Computed values

Within optB86b-vdW on r2SCAN geometries, Fe migration by the interstitial mechanism in Mo2N [I41/amd] (remark: not checked against measurements; the host's order may not be its lowest; the perfect host can distort, which makes this less sure) is found to have a migration barrier (in all three dimensions) of 1.21 eV and a solution energy at the highest saddle (against bulk Fe) of 4.21 eV.

Ga diffusion via vacancies in WC [P-6m2] (on W's site, paired with a vacancy of W) was studied in r²SCAN (remark: not checked against measurements; activation energies built on it missed their lab check), where its migration barrier (within the (001) plane) equals 3.21 eV, its upper bound on the migration barrier (in all three dimensions) equals 4.26 eV and its top of the highest hop in which the guest moves (above the lowest guest-vacancy pair) equals 0.78 eV.

Within optB86b-vdW on r2SCAN geometries, Si migration by the vacancy mechanism in ZrC [Fm-3m] (on Zr's site, paired with a vacancy of Zr) (remark: not checked against measurements; a lower path may be missing; activation energies built on it missed their lab check) is found to have a migration barrier (in all three dimensions) of 4.47 eV and a top of the highest hop in which the guest moves (above the lowest guest-vacancy pair) of 2.60 eV.

Within r²SCAN, Mn interstitial migration in rhombohedral LaAlO3 [R-3c] (path: the lowest for long-range travel, charge +2) (remark: not checked against measurements) is found to have a migration barrier of 2.59 eV.

Within r²SCAN, Cu diffusion via vacancies in NbAl3 [I4/mmm] (on Al's site, paired with a vacancy of Al) (remark: not checked against measurements; activation energies built on it missed their lab check) is found to have a migration barrier (within the (001) plane) of 1.56 eV, a upper bound on the migration barrier (in all three dimensions) of 1.59 eV and a top of the highest hop in which the guest moves (above the lowest guest-vacancy pair) of 1.56 eV.

Within r²SCAN, vanadium diffusion via vacancies in Ru2Al3 [I4/mmm] (on Al's site, paired with a vacancy of Al) (remark: not checked against measurements; activation energies built on it missed their lab check) is found to have a migration barrier (within the (001) plane) of 1.18 eV, a upper bound on the migration barrier (in all three dimensions) of 3.75 eV and a top of the highest hop in which the guest moves (above the lowest guest-vacancy pair) of 1.18 eV.

Within RPBE on r2SCAN geometries, Sb interstitial migration in TiN [Fm-3m] (remark: not checked against measurements) is found to have a migration barrier (in all three dimensions) of 2.42 eV, a solution energy at the highest saddle (against bulk Sb) of 16.00 eV, an energy of the true interstitial above the lowest form, where it takes a host atom's site of 1.71 eV and a migration barrier as a true interstitial, never resting on a host atom's site of 0.99 eV.

Within r²SCAN, Be migration by the vacancy mechanism in Pd2Si [P-62m] (on Pd's site, paired with a vacancy of Pd) (remark: not checked against measurements; the whole cell distorts, so it may depend on the cell's size; activation energies built on it missed their lab check) is found to have a migration barrier (within the (001) plane) of 0.91 eV, a upper bound on the migration barrier (in all three dimensions) of 1.03 eV and a top of the highest hop in which the guest moves (above the lowest guest-vacancy pair) of 0.40 eV.

Within GGA-PBEsol, diffusion of the pair of substitutional Mg and a vacancy on Al sites along the (211) twin boundary in θ-CuAl2 (remark: not checked against measurements; a lower path may exist) is found to have a migration barrier (along [01-1]) of 1.08 eV, a migration barrier (in the plane, perpendicular to [01-1]) of 1.08 eV, a migration barrier in the easiest direction minus the bulk's of 0.10 eV and a migration barrier in the easiest direction minus the bulk's, plus the segregation energy of -0.37 eV.

diffusion of the pair of substitutional Cl and a vacancy on Si sites in bulk MnP-type NiSi was studied in r²SCAN (remark: not checked against measurements), where its migration barrier equals 1.45 eV.

Within RPBE on r2SCAN geometries, Ir diffusion via vacancies in NbN [P-6m2] (on Nb's site, paired with a vacancy of Nb) (remark: not checked against measurements; activation energies built on it missed their lab check) is found to have a migration barrier (within the (001) plane) of 3.30 eV, a upper bound on the migration barrier (in all three dimensions) of 3.93 eV and a top of the highest hop in which the guest moves (above the lowest guest-vacancy pair) of 3.14 eV.

Diffusion of Ti-site K via Ti vacancies in Ti2CN [I41/amd] (an ordered alloy) was studied in RPBE on r2SCAN geometries (remark: not checked against measurements; activation energies built on it missed their lab check), where its migration barrier (in all three dimensions) equals 4.58 eV and its top of the highest hop in which the guest moves (above the lowest guest-vacancy pair) equals 2.87 eV.

Within GGA-PBEsol, diffusion of the pair of substitutional Sb and a vacancy on Si sites along the (113) twin boundary in C54 TiSi2 (with a the shortest axis and c the longest) (remark: not checked against measurements) is found to have a migration barrier (along [1-10]) of 1.93 eV, a migration barrier (in the plane, perpendicular to [1-10]) of 2.51 eV, a migration barrier in the easiest direction minus the bulk's of 0.92 eV and a migration barrier in the easiest direction minus the bulk's, plus the segregation energy of -1.54 eV.

Within r²SCAN, diffusion of the pair of substitutional Cl and a vacancy on Co sites along the coincidence interface of Si-terminated CoSi2(111) with Si-terminated 3C-SiC(111) (matched at 9:13 surface cells, rotated by 13.9°, SiC strained by 1.5% and 1.5%) (remark: this method missed its lab check; an idealized interface; a path might leave an antisite behind; a lower path may exist) is found to have a migration barrier (along [-101]) of 3.01 eV, a migration barrier (along [1-21]) of 3.01 eV, a migration barrier in the easiest direction minus the bulk's of 0.29 eV and a migration barrier in the easiest direction minus the bulk's, plus the segregation energy of -2.32 eV.

Within GGA-PBEsol, diffusion of the substitutional Nb–V_Al complex along the [1-10]-axis Σ3 (112) symmetric tilt grain boundary of IrAl (CsCl type) (remark: not checked against measurements) is found to have a migration barrier (along [11-1]) of 4.02 eV.

La diffusion via vacancies in RhAl [Pm-3m] (on Rh's site, paired with a vacancy of Rh) was studied in r²SCAN (remark: not checked against measurements; an upper bound; activation energies built on it missed their lab check), where its migration barrier (in all three dimensions) equals 3.35 eV and its top of the highest hop in which the guest moves (above the lowest guest-vacancy pair) equals 0.62 eV.

Ti interstitial migration in Ta4N3 [I4/mmm] (vacancy-ordered rock-salt structure) was studied in PBEsol on r2SCAN geometries (remark: not checked against measurements), where its migration barrier (within the (001) plane) equals 2.59 eV, its migration barrier (in all three dimensions) equals 2.83 eV and its solution energy at the highest saddle (against bulk Ti) equals 9.21 eV.

Within PBEsol on r2SCAN geometries, Ag migration by the interstitial mechanism in Ta5N6 [P63/mcm] (remark: not checked against measurements; a lower path may be missing; may be a little too low, as the path may rely on the cell's periodic images) is found to have a migration barrier (within the (001) plane) of 3.99 eV, a upper bound on the migration barrier (in all three dimensions) of 6.74 eV and a solution energy at the highest saddle (against bulk Ag) of 8.50 eV.

Within r²SCAN, diffusion of the interstitial C along the coincidence interface of Al3Sc(111) with Ta-terminated WC-type TaN(0001) (matched at 1:4 surface cells, rotated by 0°, TaN strained by -1.6% and -1.6%) (remark: this method missed its lab check; an idealized interface) is found to have a migration barrier (along [10-1]) of 1.90 eV, a migration barrier (along [-12-1]) of 1.90 eV, a migration barrier in the easiest direction minus the bulk's of -0.08 eV and a migration barrier in the easiest direction minus the bulk's, plus the segregation energy of -0.71 eV.

Within RPBE, diffusion of the pair of substitutional B and a vacancy on Si sites along the Σ11 (113)[1-10] symmetric tilt grain boundary in fluorite CoSi2 (remark: not checked against measurements; a lower path may exist) is found to have a migration barrier (along [1-10]) of 1.85 eV, a migration barrier (along [33-2]) of 2.36 eV, a migration barrier in the easiest direction minus the bulk's of 0.49 eV and a migration barrier in the easiest direction minus the bulk's, plus the segregation energy of -1.41 eV.

diffusion of the pair of substitutional Mn and a vacancy on Ru sites along the Σ5 (310)[001] symmetric tilt grain boundary in CsCl-type RuAl was studied in GGA-PBEsol (remark: not checked against measurements; a path might leave an antisite behind), where its migration barrier (along [1-30]) equals 3.72 eV, its migration barrier in the easiest direction minus the bulk's equals -1.22 eV and its migration barrier in the easiest direction minus the bulk's, plus the segregation energy equals -2.25 eV.

Ru interstitial migration in ZrSi2 [Cmcm] (axes c < a < b) was studied in RPBE on r2SCAN geometries (remark: not checked against measurements), where its migration barrier (along [100]) equals 3.43 eV, its upper bound on the migration barrier (within the (010) plane) equals 3.45 eV, its upper bound on the migration barrier (in all three dimensions) equals 5.60 eV and its solution energy at the highest saddle (against bulk Ru) equals 2.65 eV.

Au migration by the vacancy mechanism in RuTi [Pm-3m] (on Ti's site, paired with a vacancy of Ti) was studied in optB86b-vdW on r2SCAN geometries (remark: not checked against measurements; an upper bound; activation energies built on it missed their lab check), where its migration barrier (in all three dimensions) equals 2.52 eV and its top of the highest hop in which the guest moves (above the lowest guest-vacancy pair) equals 2.52 eV.

Cd migration by the vacancy mechanism in RhSi [Pnma] (on Si's site, paired with a vacancy of Si, axes b < a < c) was studied in r²SCAN (remark: not checked against measurements; activation energies built on it missed their lab check), where its migration barrier (along [010]) equals 1.17 eV, its upper bound on the migration barrier (in all three dimensions) equals 2.32 eV and its top of the highest hop in which the guest moves (above the lowest guest-vacancy pair) equals 0.48 eV.

diffusion of the pair of substitutional O and a vacancy on N sites along the (10-12) twin boundary in WC-type TaN was studied in RPBE (remark: not checked against measurements; not relaxed in its magnetic state), where its migration barrier (along [1-210]) equals 3.18 eV, its migration barrier in the easiest direction minus the bulk's equals -0.34 eV and its migration barrier in the easiest direction minus the bulk's, plus the segregation energy equals -3.16 eV.

Within optB86b-vdW on r2SCAN geometries, Pd interstitial migration in MoC [P-6m2] (remark: not checked against measurements) is found to have a migration barrier (within the (001) plane) of 1.66 eV, a migration barrier (in all three dimensions) of 3.14 eV, a solution energy at the highest saddle (against bulk Pd) of 10.99 eV, an energy of the true interstitial above the lowest form, where it takes a host atom's site of 1.03 eV and a migration barrier as a true interstitial, never resting on a host atom's site of 2.53 eV.

Mn diffusion via vacancies in IrSi [Pnma] (on Ir's site, paired with a vacancy of Ir, axes b < a < c) was studied in optB86b-vdW on r2SCAN geometries (remark: not checked against measurements; activation energies built on it missed their lab check), where its migration barrier (along [010]) equals 2.59 eV, its upper bound on the migration barrier (in all three dimensions) equals 2.75 eV and its top of the highest hop in which the guest moves (above the lowest guest-vacancy pair) equals 2.59 eV.

Nb migration by the interstitial mechanism in TiAlN2 [I41/amd] (an ordered alloy) was studied in RPBE on r2SCAN geometries (remark: not checked against measurements; a lower path may be missing), where its migration barrier (in all three dimensions) equals 2.98 eV and its solution energy at the highest saddle (against bulk Nb) equals 11.06 eV.

Cd diffusion via vacancies in Nb2N [P-31m] (on Nb's site, paired with a vacancy of Nb) was studied in RPBE on r2SCAN geometries (remark: not checked against measurements; activation energies built on it missed their lab check), where its migration barrier (within the (001) plane) equals 3.26 eV, its upper bound on the migration barrier (in all three dimensions) equals 3.67 eV and its top of the highest hop in which the guest moves (above the lowest guest-vacancy pair) equals 0.84 eV.

Li diffusion via vacancies in ZrB2 [P6/mmm] (on Zr's site, paired with a vacancy of Zr) was studied in optB86b-vdW on r2SCAN geometries (remark: not checked against measurements; a lower, disordered structure isn't counted; activation energies built on it missed their lab check), where its migration barrier (within the (001) plane) equals 4.43 eV, its upper bound on the migration barrier (in all three dimensions) equals 8.05 eV and its top of the highest hop in which the guest moves (above the lowest guest-vacancy pair) equals 1.28 eV.

Al interstitial migration in NbSi2 [P6222] was studied in optB86b-vdW on r2SCAN geometries (remark: not checked against measurements), where its migration barrier (in all three dimensions) equals 0.70 eV and its solution energy at the highest saddle (against bulk Al) equals 4.00 eV.

diffusion of the pair of substitutional Si and a vacancy on Al sites along the Σ3 (112)[1-10] symmetric tilt grain boundary in L12 Al3Sc was studied in RPBE (remark: not checked against measurements), where its migration barrier (along [1-10]) equals 1.22 eV, its migration barrier (along [11-1]) equals 1.40 eV, its migration barrier in the easiest direction minus the bulk's equals 0.23 eV and its migration barrier in the easiest direction minus the bulk's, plus the segregation energy equals -0.54 eV.